DFT results

According to r2SCAN+rVV10, a full inhibitor layer of ethanol (bound by EtOH + OH* → C2H5O* + H2O) on hydroxylated monoclinic ZrO$_{2}$($\bar{1}$11) with 4.5 bridging OH nm⁻² (A = 1.33 nm², θ = 4.5 molecules nm⁻²) has an average O-Zr distance in the surface bonds of 2.23 angstrom, a mean charge of a molecule's largest adsorbed fragment from Bader analysis of -0.69 e and an inhibitor-induced change in the dipole moment of the cell, relative to the uninhibited surface, positive if its positive end points away from the surface of 0.35 e Å.